Computed values

crystal  space group  case  theory  remark  result
a-Al2O3 (7.2 OH/nm²)  -  reaction BuNH2* → BuNH2 at a full inhibitor layer of butylamine (bound by BuNH2 + OH* → C4H10N* + H2O; 3.6 per nm²), 1.11 nm² periodic slab model  r²SCAN+rVV10  this method missed its lab check on layers' densities and losses; one patch of a glass that a learned potential made; other bonds change too; the slab has a lower form  energy change of reaction, with the gaseous product released from the surface 1.09 eV
La2Ni2Zn  Immm  r2SCAN structure, axes a < b < c  DFT (PBEsol)  -  specific Sharvin conductance, (111) plane 0.520 ×10¹⁵ S/m²
gas-phase ion-pair formation e⁻ + SiF(NHMe) → SiF⁻ + NHMe⁺ (rearranged) + e⁻  -  -  ωB97M-V//ωB97X-D3(BJ)  not checked against measurements  thermodynamic threshold energy at 0 K 9.64 eV
gas-phase dissociative electron attachment e⁻ + GeMe(CF3) → Ge(CF3) + CH3⁻  -  -  ωB97M-V//ωB97X-D3(BJ)  not checked against measurements  thermodynamic threshold energy at 0 K 2.78 eV
adsorbed TiI4 on TMS-capped α-cristobalite SiO2(101), 2.4 O-TMS/nm² and 2.4 OH/nm²  -  non-dissociative adsorption, θ = 0.61 nm⁻²  r²SCAN+rVV10  distant slab atoms move, so it may depend on the cell's size; one of several forms of this termination  smallest interatomic distance between non-bonded adsorbate Ti and surface H atoms 3.20 Å; maximum adsorption-induced I–Ti bond length change 0.008 Å
[RuF2(H2O)4]2+ cation in aqueous media  -  S = 1 state in an octahedral environment  ωB97M-V/SMD//B3LYP-D4 with no outer waters  -  HOMO level -12.179 eV; lowest unoccupied MO energy (orbital may be spatially diffuse) -2.703 eV; continuum solvation energy -1080.1 kJ mol⁻¹; dipole moment about the center of mass 0.00 D
bare Mo(110)  -  MoCl5 adsorbed on a full inhibitor layer of pentanenitrile (bound by BuCN → C5H8N* + ½ H2; 2.6 per nm²), 1.54 nm² cell  r²SCAN+rVV10  -  shortest adsorbate–surface Cl–Mo distance (Cl of the adsorbate, Mo of the surface) 2.52 Å; z-position of the precursor Mo relative to the top heavy atom of the undisturbed layer 1.0 Å; net molecular charge in the adsorbed state (Bader partitioning) -1.35 e
free-standing HfO2 slab (parent phase: tetragonal P42/nmc, orientation: (100), cation layers: 8)  -  indices for (a, b, c) = (3.6, 3.6, 5.2) Å, 3 H2O(ads) per 37 Å² on each side  r²SCAN+rVV10  not checked against measurements; it may have no barrier to the lower form; some molecules are loosely bound and turn easily; sensitive to the arrangement of H; only metastable; the k-mesh can miss a band edge  mean IE of the two faces 6.50 eV; EA (average of both surfaces) 1.58 eV; computed band gap (counting any surface states) 4.92 eV
otherwise H-covered Si(001)-2×1, with one Ge atom in the nearest like top site that isn't bonded to the site  -  reaction Si2H6(g) → SiH3* + SiH3* (dissociative adsorption) at the two atoms of one dimer (bare Si and bare Si), 2.36 nm² cell  HSE06-D3(BJ)//r²SCAN+rVV10 with a CCSD(T) cluster correction  r2SCAN+rVV10 missed its lab check on barriers  activation energy from the adsorbed state 0.45 eV; saddle-point energy relative to the separated reactants 0.03 eV; reverse activation energy 2.79 eV; Ea,overall (largest energy increase from any state to a later one) 0.45 eV
diamond-cubic Ge  Fd-3m  Al on Ge's site next to As on Ge's site, at the measured lattice, charge 0, atom: Ge with 1 Al at 2.44 Å and 3 Ge at 2.44 to 2.45 Å, 2.4 Å from the defect  PBEsol ΔSCF on r²SCAN geometries  such values missed their lab check; one k-point can split like atoms by about 0.3 eV  change in germanium 2p binding energy from its perfect-crystal value -0.34 eV
bare copper(111)  -  reaction CoCp2 → C10H9Co* + H* (by C-H scission; CoCp2 = bis(cyclopentadienyl)cobalt), 0.88 nm² periodic slab model  r²SCAN+rVV10  this method missed its lab check on barriers  activation barrier from the adsorbed state 1.01 eV; ETS − E(separated reactants) -0.13 eV
gaseous SnMe2(OH)2  -  name: dihydroxodimethyltin  binary-encounter-Bethe (BEB) theory on Hartree-Fock orbitals with an ωB97M-V threshold  not checked against measurements  σ_ion (total, electron impact, 12 eV) 0.228 Å²; σ_ion (total, electron impact, 15 eV) 1.06 Å²; σ_ion (total, electron impact, 20 eV) 3.79 Å²; σ_ion (total, electron impact, 30 eV) 7.96 Å²; σ_ion (total, electron impact, 50 eV) 11.6 Å²; σ_ion (total, electron impact, 70 eV) 12.5 Å²
c-In2O3  -  silicon on the indium site, S6 site of the In sublattice, net charge +1, 1x10^20 defects per cm^3, ignoring scattering by free electrons and holes  HSE06 (partly with r²SCAN force constants) + T-matrix and Boltzmann transport  the same calculation in r2SCAN missed its lab check on dopants that give free carriers; the defect's scattering is probably a little low  lattice thermal conductivity (T = 300 K, boundary mean free path Λb = 20 nm) 3.53 W/m·K; lattice thermal conductivity (T = 300 K, boundary mean free path Λb = 100 nm) 5.76 W/m·K; lattice thermal conductivity (T = 300 K, boundary mean free path Λb = 1000 nm) 9.53 W/m·K
wurtzite Al0.67Sc0.33N with Si on 12.5% of the cation sites and compensating vacancies on 4.17% of the cation sites  -  stress-free, one quasi-random Al24Sc16Si6N48 cell, single domain  DFT-LDA  not checked against measurements  piezoelectric coefficient e33 2.41 C/m²; piezoelectric coefficient e31 -0.55 C/m²; piezoelectric coefficient e15 -0.30 C/m²; e31,f -2.00 C/m²
bare ruthenium(0001)  -  (cyclopentadienyl)tris(dimethylamido)hafnium adsorbed on a full inhibitor layer of CF3COOH (bound by CF3COOH → C2O2F3* + ½ H2; 6.3 per nm²), 1.57 nm² periodic slab model  transition-state theory on r²SCAN+rVV10  not checked against measurements; the adsorbed precursor is ionized, so this holds only at about one per cell; with estimated vibrations  Ea(molecular desorption, 250 °C) in the Arrhenius rate law 0.79 eV; log10 of the pre-exponential factor for molecular desorption in s⁻¹ at 250 °C 19.1; decadic logarithm of the molecular desorption rate constant in s⁻¹ at 150 °C 9.7; decadic logarithm of the molecular desorption rate constant in s⁻¹ at 250 °C 11.5; decadic logarithm of the molecular desorption rate constant in s⁻¹ at 350 °C 12.7
α-In2Se3-structured In2S3 single layer  -  at -2% biaxial strain, in a form that is polar, but stacked as AbBaC, on the polar form's lattice  r2SCAN meta-GGA  not checked against measurements  relative energy with respect to the polar structure 6.45 meV per 5-atom cell
dipolar dissociation (DD) channel e⁻ + ScCl2(SH) → [SH]⁻ + [ScCl2]⁺ + e⁻ (gas phase)  -  -  B2GP-PLYP-D3(BJ)//ωB97X-D3(BJ)  not checked against measurements  thermodynamic threshold energy at 0 K 8.94 eV
zinc-blende BN  -  pair made of a nitrogen monovacancy and interstitial hydrogen, charge 0, atom: N with 4 B at 1.55 to 1.59 Å, 2.5 Å from the defect  r²SCAN ΔSCF  such values missed their lab check  change in nitrogen 1s binding energy from its perfect-crystal value 0.06 eV; initial-state contribution to the N 1s core-level shift relative to the perfect crystal 0.20 eV; final-state contribution to the N 1s core-level shift relative to the perfect crystal -0.14 eV
gas-phase dissociative ionization e⁻ + Ir(acac)(C2H4) → Ir(C2H4)⁺ + acac + 2 e⁻  -  acac: acetylacetonato  r²SCAN-D4//ωB97X-D3(BJ)  not checked against measurements  thermodynamic threshold energy at 0 K 11.38 eV
a-Ta2O5 (4.7 OH/nm²)  -  reaction C4H12NOSi* + H2O → C4H13NOSi + OH* at a full inhibitor layer of bis(dimethylamino)dimethylsilane (bound by SiMe2(NMe2)2 + H* → SiC4H12N* + C2H7N; 3.1 per nm²), 1.27 nm² periodic slab, gas held at 10 Pa  transition-state theory on rev-vdW-DF2//r²SCAN+rVV10  r2SCAN+rVV10 missed its lab check on layers' densities and losses; a lower path may exist; one patch of a glass that a learned potential made; the loss may only thin the layer; the products lie above the transition state; the slab has a lower form  log10(net TOF / s⁻¹) at 150 °C, without competing reactions -3.5; log10(net TOF / s⁻¹) at 250 °C, without competing reactions -1.6; log10(net TOF / s⁻¹) at 350 °C, without competing reactions -0.6; log10(net TOF / s⁻¹) at 450 °C, without competing reactions 0.1
pair of neutral F and W atoms in vacuum  -  lowest state found, E(AB) − E(A) − E(B)  scalar-relativistic MP2  not checked against measurements  energy relative to the separated atoms at R = 0.2 Å 10376.2 eV; energy relative to the separated atoms at R = 0.3 Å 4110.9 eV; energy relative to the separated atoms at R = 0.35 Å 2725.9 eV; energy relative to the separated atoms at R = 0.4 Å 1872.8 eV; energy relative to the separated atoms at R = 0.45 Å 1328.5 eV; energy relative to the separated atoms at R = 0.5 Å 963.2 eV
amorphous In-Zn oxide (In:Zn = 2:1)  -  O atom (bonded to 2 In and 2 Zn at 2.01 to 2.19 Å), defect-free, quenched sample 1  LAK on r²SCAN geometries  such values missed their lab check; a learned potential made the glass  C_Q (e²qQ/h) of ¹⁷O 3.83 MHz
WN  No. 221  interstitial silver  PBEsol on r²SCAN geometries  not checked against measurements; it pushes an atom of W off its site  E_sol(Ag) vs. bulk Ag 4.66 eV
GaN (wurtzite), Zn content 16.7% and Zr content 16.7% of cation sites  -  (0001) growth plane, -2% biaxial strain, disorder represented by a single quasi-random Ga32Zn8Zr8N48 supercell  r²SCAN+rVV10  not checked against measurements  clamped static relative permittivity perpendicular to the c axis 10.98; static dielectric constant along c at fixed strain 13.44